rVV10 predicts that Cd2AsPSe6 (#146) has a volume per atom of 26 Å³/atom.
DFT-r2SCAN predicts that a (110)-oriented film of ZnSe (approximately 8 Å thick, with Te on the outermost Se sites) has an IP of 5.3 eV.
DFT-r2SCAN predicts that a (11-20)-oriented surface of Ru4Co3 (#166) (film thickness 5.2 Å) has a net spin moment of 0.9 μB per atom.
PBE+D4 gives a (10-10)-oriented surface of 2H-AlN (film thickness 13.5 Å) an IP of 5.6 eV. Measurements on AlN (P63mc) find an ionisation energy of 9.5 eV (air-exposed epitaxial film, unchanged after sputter and anneal, synchrotron ARUPS).
DFT-HSE06 predicts that S substituting for Se in SnGe2SeTe2 (P3m1) (1 in 4) has a calculated widest gap in the density of states around EF of 0.495 eV and a calculated E_LUMO − E_HOMO of 0.495 eV.
vdW-DF2 gives a sheet of epsilon-InSe (P-6m2) (1 layer) a me* of 0.18 mₑ.
DFT-PBE gives CsScCl3 (Pm-3m) a density of states within about 0.4 eV of the Fermi energy of 0.569 states/eV per atom, a polycrystalline shear modulus in the Voigt-Reuss-Hill approximation of 19.52 GPa, an E_Hill of 49.14 GPa, an elastic tensor component C11 of 67.67 GPa, an elastic tensor component C12 of 17.05 GPa and an elastic tensor component C44 of 16.40 GPa.
MACE-MPA-0 (machine-learned potential) gives Zr4MnAl7 (#38) a polycrystalline shear modulus in the Voigt-Reuss-Hill approximation of 70.52 GPa, an E_Hill of 175.9 GPa, a highest phonon frequency at q = 0 for the cell used in the calculation of 394.1 cm-1, a ΔE_mix vs. P63/mmc ZrMn2 and P63/mmc ZrAl2 of -18.28 meV/atom, a Poisson's ratio (Hill) of 0.247 and an aggregate compressional wave velocity VP of 6.595 km/s.